strontium copper manganese selenide (SrCuMnSe3) [No. 63], neutral Se vacancy (V_Se) (3-fold site), relative to the pure elements, supercell of 36 atoms | r2SCAN | formation enthalpy: 0.96 eV
intermetallic Ti6Al7 [No. 166], neutral Al vacancy (V_Al) (6-fold site), Ti-rich limit, 52-atom supercell | PBEsol | formation enthalpy: 0.94 eV
intermetallic HfCrFeAl [No. 216], neutral Al-on-Hf antisite (Al_Hf), relative to the pure elements, supercell of 32 atoms | PET-OMat-S (machine-learned potential) | formation enthalpy: 0.26 eV
intermetallic Co4Ni3 [No. 176], neutral Co vacancy (V_Co) (next to 9 Co and 3 Ni), Ni-rich limit, 28-atom supercell | MACE-MPA-0 (machine-learned potential) | formation enthalpy: 1.68 eV